Task: estimate the vdW-DF2 result for Cu substituting for Au in HfAuN (R-3m) (1 in 8).
Answer: substitution energy E_sub 1.02 eV

Q: What does r2SCAN meta-GGA give for an As_Te center in CaLaCuSe2Te (Cmcm) (1 out of 6) (remark: doubtful: the moment doesn't fit the electron count, so bands are partly filled on this k-mesh)?
A: The net μ_spin per cell is 0.658 Bohr magnetons and the maximum site-projected spin moment is 0.120 Bohr magnetons.

Q: What does HSE06 hybrid DFT give for an Al_Mg center (site 3 of 4) in Mg4Pd5Sn6 (Cm) (1 out of 12)?
A: The D(E) averaged from about 0.4 eV below to about 0.4 eV above EF is 0.326 states/eV per atom.

Task: estimate the HSE06 hybrid DFT result for BaSrTe2 (P4/mmm).
Answer: lattice constant a 4.868 Å, cell length c 6.882 Å, volumetric mass density 4.890 g/cc, nearest-neighbor distance averaged over all atoms 3.441 Å and shortest interatomic distance 3.441 Å